Calculated properties

KGaH2 (space group Cmcm) by PET-OMAD-S (machine-learned potential) -> bulk modulus K 19 GPa
Ru<sub>2</sub>InSn (space group No. 123) by PBEsol -> ΔH<sub>f</sub> -0.05 eV/atom
Pb3SnS2Se2 (space group Cmmm), at 2 GPa by PET-MAD-S 1.6 (machine-learned potential) (remark: without LO-TO splitting) -> highest optical phonon frequency at Γ 226 cm^-1
Ba<sub>2</sub>MgB<sub>2</sub>O<sub>6</sub> (space group No. 12) by PBEsol -> lowest optical-branch frequency at the BZ center (negative for an imaginary mode) 53.09 cm^-1, directionally averaged lattice thermal conductivity κ<sub>L</sub> at 300 K 2.525 W/m·K, average κ<sub>L</sub> at 300 K (isotopically pure) 2.544 W/m·K
AgTeO (space group No. 1) by r2SCAN (remark: without LO-TO splitting) -> highest optical phonon frequency at Γ 672 cm^-1
KLi<sub>2</sub>AsS<sub>4</sub> (space group No. 121) by r²SCANh -> mean atomic volume 22.3 Å³ per atom
Ag<sub>2</sub>Au<sub>2</sub>TeSe (space group No. 35) by r²SCAN+D3(BJ) -> mean atomic volume 25.3 Å³ per atom
Sn<sub>6</sub>STe<sub>5</sub> (space group No. 164), under biaxial strain of -4.5% in the (10-10) plane, other dimensions fixed by PBEsol (remark: doubtful: differences from other cells or methods may come from unequal k-meshes, smearings or other settings) -> lowest optical-branch frequency at the BZ center (negative for an imaginary mode) 38.76 cm^-1
CsHO (space group Cmc21), on the lattice of FrHO by DD-r²SCANH -> calculated band-gap energy 7.29 eV
TiVTa<sub>2</sub>O<sub>8</sub> (space group No. 44) by r2SCAN -> electronic DOS in a window of about ±0.4 eV centered on the Fermi energy 0.291 states/eV per atom, spin polarization near the Fermi level 88.05 %, Γ-point frequency of the computational cell's topmost phonon branch 803.2 cm^-1, maximum site-projected spin moment 1.959 Bohr magnetons, energy of mixing ΔE<sub>mix</sub> (reference states: TiTaO<sub>4</sub> and VTaO<sub>4</sub>, both in space group I41md) -8.861 meV/atom
V3Zn6Al2Ga (space group C2/m), -2.25% biaxial strain in the (001) plane by PET-OMat-S (machine-learned potential) -> lowest optical-branch frequency at the BZ center (negative for an imaginary mode) 114.6 cm^-1
NaCl-type InAs, under biaxial strain of +2% in the (001) plane, other dimensions fixed by PET-OMat-S (machine-learned potential) -> lowest optical-branch frequency at the BZ center (negative for an imaginary mode) 59.14 cm^-1